DFT results

In₂Al₃N₂Sb₃ (R3m, #160) by r2SCAN (remark: without LO-TO splitting) => top zone-centre optical mode 695 1/cm
Na₂SnBr₄ (Cmmm, #65) by MS1 => theoretical energy gap 2.99 eV